First-principles data

Compound & Theory & Remark & Density of the dielectric [g/cm3] & Insulator's high-frequency relative permittivity ε$_∞$ \\
\hline
interface between a-Ta$_{0.9}$Sn$_{0.1}$O$_{2.45}$ and 4H-SiC & r2SCAN meta-GGA & a learned potential made the glass & 6.741 & 3.828 \\